Calculated properties

| formula | space group | system | functional | result | experiment |
|---|---|---|---|---|---|
| SrO₃ | Aea2 | - | DFT-r2SCAN | mass per unit volume 3.95 g/cc; energy relative to the most stable decomposition products 71 meV per atom; cohesive energy of the solid 4.09 eV/atom | - |
| Hg₃BeSe₄ | I4̄2m | - | DFT-r2SCAN | mass per unit volume 7.47 g/cc; energy relative to the most stable decomposition products 29 meV per atom; cohesive energy of the solid 2.31 eV/atom | - |
| Zn₂Sn₂As₃P | C2 | - | r2SCAN+rVV10 | mass per unit volume 5.34 g/cc; energy relative to the most stable decomposition products 2 meV per atom; cohesive energy of the solid 3.13 eV/atom | - |
| Cu₂HgSiSeS₃ | Cm | - | DFT-r2SCAN | mass per unit volume 5.51 g/cc; energy relative to the most stable decomposition products 30 meV per atom; cohesive energy of the solid 3.49 eV/atom | - |
| LiSn₄Se₈ | F4̄3m | - | DFT-r2SCAN | mass per unit volume 5.42 g/cc; energy relative to the most stable decomposition products 13 meV per atom; cohesive energy of the solid 3.22 eV/atom; D(EF) 0.21 per eV per atom | - |
| cubic double perovskite strontium aluminum niobate | - | spin polarization neglected | DFT-r2SCAN | mass per unit volume 5.50 g/cc; cohesive energy of the solid 6.36 eV/atom | - |
| fcc iridium | Fm3̄m | - | DFT-r2SCAN | mass per unit volume 22.48 g/cc; energy relative to the most stable decomposition products -2 meV per atom; cohesive energy of the solid 7.10 eV/atom; D(EF) 0.87 per eV per atom | density = 22.65 g/cm³ (native iridium), cohesive energy = 6.89 eV per atom (300 K) |
| Bi3InSe6 | P21/m | - | r2SCAN+rVV10 | mass per unit volume 7.10 g/cc; energy relative to the most stable decomposition products 17 meV per atom; cohesive energy of the solid 3.13 eV/atom | - |
| La₃ZnSi₃ | Cmcm | - | DFT-r2SCAN | mass per unit volume 5.56 g/cc; energy relative to the most stable decomposition products 118 meV per atom; cohesive energy of the solid 4.55 eV/atom; D(EF) 0.49 per eV per atom | - |
| CsCl-type CaHg | Pm3̄m | - | DFT-r2SCAN | mass per unit volume 7.57 g/cc; energy relative to the most stable decomposition products -74 meV per atom; cohesive energy of the solid 1.88 eV/atom; D(EF) 0.54 per eV per atom | - |
| ullmannite-type PdSbS | - | - | DFT-PBEsol | mass per unit volume 7.39 g/cc; energy relative to the most stable decomposition products -58 meV per atom; D(EF) 0.40 per eV per atom | - |
| PrBi₂O₄Br | P4/mmm | - | r2SCAN+rVV10 | mass per unit volume 8.10 g/cc; energy relative to the most stable decomposition products -74 meV per atom | - |